DFT results

With r²SCAN+D3(BJ), we obtain for PS$_{3}$F in Pc ((100)-plane biaxial strain: +2.4%) a volume per atom of 23 Å³ per atom. Calculations on Ag2InGaSeTe3 in P1 (P1 order with 50% unlike pairs) with MACE-MPA-0 (machine-learned potential) yield a volume per atom of 32 Å³ per atom. Calculations on Sc$_{3}$MoN$_{4}$ in P2/c with PET-OMat-S (machine-learned potential) (remark: without LO-TO splitting) yield a highest Γ-point phonon frequency of 622 1/cm. Calculations on TiTaO$_{4}$ in I$\bar{4}$m2 ((001)-plane biaxial strain: -0.8%) with r2SCAN meta-GGA yield a volume per atom of 12 Å³ per atom. With PET-OMAD-S (machine-learned potential), we obtain for MgSbSe$_{2}$I in C2/m a B$_{0}$ of 32 GPa. With DFT-LDA, we obtain for PuGe3 in Pm-3m (remark: not the ground state) a volume per atom of 18 Å³ per atom. With DFT (PBEsol), we obtain for FeAg$_{7}$ in I4/mmm a maximum local spin moment of 2.995 μB. With DFT-LDA, we obtain for Co$_{2}$Ga$_{2}$Se$_{5}$ in P$\bar{3}$m1 a N(E) within ~0.2 eV of E$_{F}$ of 0.460 states/eV per atom, a degree of spin polarisation around E$_{F}$ of -16.88 % and a maximum local spin moment of 0.236 μB. With AM05, we obtain for TaPt7 in I4/mmm (remark: doubtful: it includes the strain energy of another functional's geometry) a ΔH$_{f}$ of -0.4 eV/atom. Calculations on LuInCl$_{6}$ in C2/m with r²SCAN+D3(BJ) yield a conduction-band effective mass of 0.95 m_e. With r2SCAN meta-GGA, we obtain for In$_{6}$P$_{3}$AsSb$_{2}$ in P3m1 (+2% strain applied along the [0001] axis) a length of lattice vector a of 4.331 Å, a cell parameter along the c axis of 21.84 Å, a volumetric mass density of 5.151 g/cm³, a mean nearest-neighbour distance of 2.629 Å, a smallest first-neighbour distance of phosphorus of 2.572 Å and a longest P–X distance (X = first-shell neighbor) of 2.629 Å. With TASK, we obtain for Mn$_{2}$Ru$_{5}$RhGa$_{4}$ in Cm (remark: not the ground state) a N(E) within ~0.4 eV of E$_{F}$ of 0.556 states/eV per atom, a degree of spin polarisation around E$_{F}$ of 38.87 % and a maximum local spin moment of 3.703 μB. Calculations on TaVGe in P-62m with HSE06 hybrid DFT (remark: doubtful) yield a volume per atom of 15 Å³ per atom. With rSCAN, we obtain for post-aragonite calcium carbonate (at 6 GPa) a direction-averaged hole mass m$_{h}$ (harmonic mean) of 1.359 m_e. With HSE06 hybrid DFT, we obtain for Cs2Ag2NiPdSe4 in Pmm2 a volume per atom of 30 Å³ per atom. With DFT (PBEsol), we obtain for Cu$_{3}$Bi$_{3}$Te$_{5}$Se in Cm (remark: doubtful: the cells may differ in a second way, such as a distortion that only some of them made, so their differences needn't come from the stated change) a volume per atom of 26 Å³ per atom.